Computed values

Compound; Space group; Method; Result
CoRh3; P-6m2; r2SCAN meta-GGA; "plasma frequency 5.79 eV; root mean square (RMS) electron velocity on the Fermi surface 3.84 ×10⁵ m/s; product of resistivity and mean free path 6.59 ×10⁻¹⁶ Ω m²; min. plasma freq. 3.36 eV; maximum plasma frequency 6.68 eV; resistivity scaling figure of merit ρλ for the best axis 5.13 ×10⁻¹⁶ Ω m²"
Y2Bi2O7; Fd-3m; r2SCAN meta-GGA; "Re ε_r at 633 nm wavelength 6.2; optical dielectric constant (imaginary part, 633 nm) 0.41"
LiCo5S8; F-43m; r2SCAN meta-GGA; "volume dependence of the magnetic moment, ∂ln m/∂ln V 1.32; bulk modulus of elasticity 97.9 GPa"
CaIrInSn; Amm2; r2SCAN meta-GGA; "Sn 5s PDOS per atom integrated over occupied states 1.4; Sn 5s-band center vs. E_F (occupied states) -7.68 eV; Sn 5p PDOS per atom integrated over occupied states 2.9; Sn 5p-band center vs. E_F (occupied states) -3.16 eV"
C40H26Br2; C2; r²SCAN+rVV10 shifted to the HSE06 gap; "n(0) 1.91; electronic contribution to the dielectric constant 3.65; n at 589 nm 2.03; birefringence in the long-wavelength limit 0.336; 589 nm birefringence 0.472; Abbe number (ν_d) 8.1"
Ag3TaF8; C222; HSE06 hybrid DFT; "calculated direct gap E_g^dir 3.40 eV; calculated E_g^SOC 3.32 eV; calculated SOC-corrected minimum direct gap 3.35 eV"
Sr2PtAu3Zn4; P-4m2; r2SCAN meta-GGA; resistivity–mean free path product along the worst axis 29.9 ×10⁻¹⁶ Ω m²
La4CNF2; P2/m; r2SCAN meta-GGA; g(E_F) 0.38 per eV per atom
C11H10BF2IN2; P-1; r²SCAN+rVV10 shifted to the HSE06 gap; "real part of the refractive index at 589 nm with the electric field 25° off the a axis 1.65; real part of the refractive index at 589 nm with the electric field 17° off the b axis 1.94; refractive index at 589 nm at 36° to the c axis 3.37"
AgCoF4; C2/m; r²SCAN+U; "Ag 4d PDOS per atom integrated over occupied states 9.9; DOS-weighted average of E − E_VBM over occupied Ag 4d states -1.06 eV; Co 3d PDOS per atom integrated over occupied states 6.6; DOS-weighted average of E − E_VBM over occupied Co 3d states -5.85 eV; F 2p PDOS per atom integrated over occupied states 5.7; DOS-weighted average of E − E_VBM over occupied F 2p states -4.18 eV"
Fr2PdTe2; Immm; r²SCAN+rVV10; "conduction-band density-of-states effective mass 1.9 m_0; N_c at 300 K 6.8e+19 cm⁻³; ΔE to next CB 1.98 eV; effective mass of holes 0.87 m_0; density-of-states mass m_d* for holes 1.4 m_0; VB effective density of states at 300 K 4.2e+19 cm⁻³"
KCO2N5; P21/c; r²SCAN shifted to the HSE06 gap; "optical absorption edge at 1 μm⁻¹ (direct transitions only) 4.24 eV; calculated absorption threshold measured from the band-gap energy 0.04 eV; optical absorption edge at 10 μm⁻¹ (direct transitions only) 4.35 eV; coefficient of direct absorption for 589 nm light 0.00 per μm; ideal solar cell efficiency η (thickness L = 0.5 μm, direct absorption) 0.0 %"
NiFe(PO4)2; R3; r²SCAN+U; electron effective mass in the ab plane 5.5 m_0
Bi5Zr2O12; C2/m; r2SCAN meta-GGA; "average Bader volume of Bi 18.6 Å^3; average Bader volume of Zr 10.2 Å^3; average Bader volume of O 14.9 Å^3"
La3LuZr4O14; R-3m; r2SCAN meta-GGA; formation enthalpy -3.77 eV/atom
YNiTe2; P2/m; r²SCAN+rVV10; "average net Bader charge per Y atom 1.76 e; average net Bader charge per Ni atom -0.03 e; average net Bader charge per Te atom -0.86 e"
ScPd2Au8; C2/m; r2SCAN meta-GGA; "EFG tensor eigenvalue V_zz for Sc 0.46 ×10²¹ V/m²; asymmetry parameter of the electric field gradient at Sc 0.79; magnitude of the Sc quadrupole coupling constant 2.43 MHz; highest zero-field quadrupole resonance frequency of the Sc nuclei 0.487 MHz; EFG tensor eigenvalue V_zz for Pd 0.69 ×10²¹ V/m²; asymmetry parameter of the electric field gradient at Pd 0.28"
MgTi2Pd8; C2/m; r2SCAN meta-GGA; "reflectivity for light of wavelength 450 nm 60 %; reflectivity for light of wavelength 550 nm 59 %; reflectivity for light of wavelength 633 nm 58 %; reflectivity for light of wavelength 650 nm 59 %"
KCd2IO6; R3; r2SCAN meta-GGA; "K 3p PDOS per atom integrated over occupied states 6.0; DOS-weighted average of E − E_VBM over occupied K 3p states -11.11 eV; Cd 4d PDOS per atom integrated over occupied states 9.9; DOS-weighted average of E − E_VBM over occupied Cd 4d states -6.40 eV; I 5p PDOS per atom integrated over occupied states 1.4; DOS-weighted average of E − E_VBM over occupied I 5p states -5.79 eV"
RhPd3Pt4; I4/mmm; r2SCAN meta-GGA; "interband imaginary permittivity ε″ at 3 eV 12; interband imaginary permittivity ε″ at 5 eV 4.3"
RbTcHCl6; P1; r²SCAN+rVV10; formation enthalpy -1.26 eV/atom
VRh8; I4/mmm; r2SCAN meta-GGA; "3d-projected local density of states at the Fermi level per eV per vanadium atom 0.57; 4d-projected local density of states at the Fermi level per eV per rhodium atom 0.90"
BaAuGa2; R-3m; r2SCAN meta-GGA; "Ga 4p PDOS per atom integrated over occupied states 2.5; Ga 4p-band center vs. E_F (occupied states) -2.61 eV"
Ca3AgGe3; Cmcm; r2SCAN meta-GGA; "Ag 4d PDOS per atom integrated over occupied states 9.8; Ag 4d-band center vs. E_F (occupied states) -5.04 eV; Ge 4s PDOS per atom integrated over occupied states 1.6; Ge 4s-band center vs. E_F (occupied states) -8.19 eV; Ge 4p PDOS per atom integrated over occupied states 3.7; Ge 4p-band center vs. E_F (occupied states) -2.11 eV"